{"compound": "Ru(0001) with no preadsorbed species", "system": "band of the antisymmetric Si-Cl stretch of Cl bonded to Ru and Si (one mode per cell) at the reacting site after the step SiCl4 → SiCl3* + Cl*, 1.0 nm² cell", "method": "PBEsol", "remark": "not checked against measurements; the product may have lower forms", "out-of-plane IR intensity per cell [km/mol]": 0.0}
{"compound": "bare (111)-oriented platinum surface", "system": "Ge atom (in GeH3; bonded to 3 H, and to Pt of the surface) of the adsorbed product of the step GeH4 → GeH3* + H*, coverage 0.94 per nm²", "method": "PBEsol ΔSCF on r²SCAN+rVV10 geometries", "remark": "its lab check passed, but had no case like this; the program warned about the relaxation's electronic state; a 3p hole stands in for the 3d one; the product may have lower forms", "BE(Ge 3d5/2) relative to the Fermi edge with single-line experimental calibration [eV]": 28.84}
{"compound": "monoclinic ZrO2", "space_group": "P21/c, no. 14", "system": "pair made of a Nb dopant on a Zr site and the O vacancy (Nb_{Zr}–V_{O}), charge +1, on the O site with 3 Zr at 2.05 to 2.16 Å, atom: O with 1 Nb at 1.90 Å and 2 Zr at 2.15 to 2.28 Å, 1.9 Å from the defect", "method": "r²SCAN ΔSCF", "remark": "such values missed their lab check", "oxygen 1s core-electron binding energy minus its value at the same site in the defect-free lattice [eV]": 0.73, "ΔE_B(O 1s) relative to the perfect-crystal O site average [eV]": 0.50, "O 1s initial-state CLS vs. the equivalent site in defect-free bulk [eV]": 0.93, "final-state relaxation contribution to the O 1s BE shift from the perfect-lattice value at the same site [eV]": -0.20}
{"compound": "a-InGaO (In:Ga = 1:2)", "system": "In atom (bonded to 6 O at 2.11 to 2.28 Å), defect-free, quenched sample 6", "method": "r²SCAN with semicore states", "remark": "such values missed their lab check, which had only other elements; a learned potential made the glass", "¹¹⁵In NQCC (C_Q) [MHz]": 197}
{"compound": "Ir(111) with no preadsorbed species", "system": "gain peak (mostly the antisymmetric deformation of CH3 bonded to N; the lower in wavenumber of 2 such) in the infrared difference spectrum (after less before, reacting groups only, field normal to the surface, 20 cm-1 line width) of the step Hf(NMe2)4 → Hf(NMe2)3* + NMe2*, 1.0 nm² cell", "method": "r²SCAN+rVV10", "remark": "not checked against measurements; the product may have lower forms", "IR intensity increase ΔI per cell, as one line of the same peak height [km/mol]": 1.5}
{"compound": "β-Ga2O3", "system": "pair made of a Ge dopant on a Ga site and an O self-interstitial (Ge_{Ga}–O_{i}), charge 0, spin 1/2, on the Ga site with 4 O at a mean 1.84 Å, about C1 symmetry, nucleus: O with 1 Ge at 1.88 Å, 1 Ga at 1.99 Å and 1 O at 2.00 Å, part of the defect and with the most spin", "method": "HSE06", "remark": "this charge is never the stable one", "smallest-magnitude principal value of the ¹⁷O hyperfine tensor [MHz]": -11.8, "¹⁷O principal hyperfine coupling constant (middle by magnitude) [MHz]": -13.4, "principal component of A(¹⁷O) with the largest absolute value [MHz]": -310, "core-polarization contribution to the ¹⁷O isotropic hyperfine coupling constant [MHz]": 84.5}
{"compound": "amorphous 3:2:1 indium-gallium-zinc oxide", "system": "O atom (bonded to 3 In and 1 Zn at 2.13 to 2.17 Å), defect-free, quenched sample 3", "method": "LAK on r²SCAN geometries", "remark": "such values missed their lab check; a learned potential made the glass", "¹⁷O quadrupolar coupling constant C_Q [MHz]": -2.26}
{"compound": "hydroxylated monoclinic HfO2(-111), with 2.3 terminal OH and 2.3 bridging OH per nm²", "system": "band of the Hf-O stretch of OH bonded to two Hf (mixed with the bend of OH bonded to two Hf; the higher in wavenumber of 2 such; one mode per cell) at the reacting site before the step O-H* + O-HfCl3* → (O)2HfCl2* + HCl (earlier: HfCl4 binds at O-H and loses Cl as HCl), 1.3 nm² cell", "method": "r²SCAN+rVV10", "remark": "not checked against measurements; less sure, as it couples to atoms that were held", "out-of-plane IR intensity per cell [km/mol]": 0.2}